| compound | space group | case | theory | Ir Mössbauer ΔE$_Q$ [mm/s] | electric field gradient V$_{zz}$ at Ir [×10²¹ V/m²] | Ir-site field-gradient asymmetry parameter |
|---|---|---|---|---|---|---|
| Na$_4$CoIr$_3$S$_8$ | R$\bar{3}$m | Mössbauer hyperfine parameters of 193Ir | r2SCAN | 1.74 | 10.7 | 0.61 |